We ran PBEsol on the Y₄Zr₃O₁₂ (101̄1) surface (R3̄, no. 148) (d_slab = 9.6 Å) and found that its IP is 5.39 eV.
When the SrTlO₂Br (001) surface (P2₁/m, no. 11) (d_slab = 16.4 Å) is calculated with WC, the IP is 4.90 eV.
When the In₂ZrF₆ (010) surface (C2/m, no. 12) (d_slab = 15.5 Å) is calculated with PBEsol, the IP is 6.23 eV.
When the ordered Mg₀.₅Hg₀.₅S (010) surface (Pmc2₁, no. 26) (d_slab = 14.0 Å) is calculated with r²SCAN, the IP is 6.48 eV.
When the (11-20) surface of Mg2Cd3Se3Te2 (R3m) (6.6 Å film) is calculated with PBEsol, the IP is 5.57 eV.
We ran GAM on the Na₂Tl₃Br₅ (110) surface (C2/m, no. 12) (d_slab = 8.4 Å) and found that its IP is 5.47 eV.
We ran vdW-DF-C09 on a nanosheet of MoReS₄ (Cm, no. 8) (2L) and found that its IP is 4.87 eV.
We ran SG4 on the (001) surface of Ba3SiO (Pnma) (7.4 Å film) and found that its IP is 1.63 eV.
We ran HSE06 on the (11-20) surface of RbNiInCl6 (P312) (12.7 Å film) and found that its IP is 7.87 eV.
When the Ta₂Se₃ (110) surface (P2₁/m, no. 11) (d_slab = 8.9 Å) is calculated with GAM, the IP is 3.60 eV.
When the La₂Pd₂O₅ (110) surface (P4₂/m, no. 84) (d_slab = 9.4 Å) is calculated with HSE06, the IP is 4.11 eV.
When the (010) surface of In2F3 (C2/m) (8.6 Å film) is calculated with r²SCAN, the IP is 5.19 eV.
We ran PBEsol on the CdIn₄Sb₄S (112̄0) surface (R3m, no. 160) (d_slab = 9.1 Å) and found that its IP is 4.77 eV.
We ran PBEsol on the (11-20) surface of alpha-Ga2O3 (R-3c) (5.0 Å film) and found that its IP is 6.96 eV.
When the InAlBP₃ (010) surface (Imm2, no. 44) (d_slab = 7.4 Å) is calculated with HSE06, the IP is 5.01 eV.
When the MgHfO₃ (101̄1) surface (R3̄, no. 148) (d_slab = 4.4 Å) is calculated with r²SCAN, the IP is 5.76 eV.
When the ordered Ga₀.₅Al₀.₅Bi (110) surface (I4̄2d, no. 122) (d_slab = 4.5 Å) is calculated with HSE12, the IP is 4.95 eV.
We ran HLE17 on a nanosheet of CuC₃NH₄I and found that its IP is 5.99 eV.
When the CuIn₂AsSe₂ (100) surface (I4̄m2, no. 119) (d_slab = 8.4 Å) is calculated with AM05, the IP is 4.60 eV.
We ran HSE06 on the double perovskite La₂ZnRhO₆ (010) surface (d_slab = 8.5 Å) (remark: doubtful: this k-mesh is coarse for a metal) and found that its IP is 6.19 eV.
We ran PBEsol on the MgO (101̄0) surface (P6₃mc, no. 186) (d_slab = 11.3 Å) and found that its IP is 5.08 eV. Measurements on MgO (Fm-3m) find an ionisation energy of 6.7 eV (MIES).
When the o-HfO₂ (110) surface (Pca2₁, no. 29) (d_slab = 10.9 Å) is calculated with PBEsol, the IP is 5.69 eV.
We ran r²SCAN on the AgZnVO₄ (100) surface (I4̄, no. 82) (d_slab = 12.6 Å) and found that its IP is 7.15 eV.
When a nanosheet of In₂S₂Se (R3̄m, no. 166) (layer count 1) is calculated with HSE06+D3, the IP is 7.07 eV.
We ran PBEsol on the MgFeF₄ (001) surface (C2/c, no. 15) (d_slab = 7.1 Å) and found that its IP is 4.58 eV.
When the (11-20) surface of InGa4N2As3 (R3m) (5.6 Å film) is calculated with LDA (remark: doubtful: the cell's symmetry or starting geometry may have kept it from a lower structure), the IP is 5.04 eV.
We ran rVV10 on a sheet of Mg3H4Si2O9 (P31m) (1 layer) (remark: doubtful) and found that its IP is 4.48 eV.
We ran r²SCAN on the Cu₂ZrSSeTe (001) surface (C2/m, no. 12) (d_slab = 7.0 Å) and found that its IP is 4.30 eV.
We ran PBEsol on the (100) surface of In5PAs2Sb2 (Imm2) (4.4 Å film) and found that its IP is 5.03 eV.
When the Al₂Te₃ (010) surface (Cc, no. 9) (d_slab = 19.0 Å) is calculated with rev-vdW-DF2, the IP is 5.24 eV.
We ran r2SCAN+rVV10 on a nanosheet of Te₂O₃F₂ (P1̄, no. 2) (layer count 1) and found that its IP is 7.56 eV.
When the BaCdBiF (100) surface (P4/nmm, no. 129) (d_slab = 6.9 Å) is calculated with rev-vdW-DF2, the IP is 2.97 eV.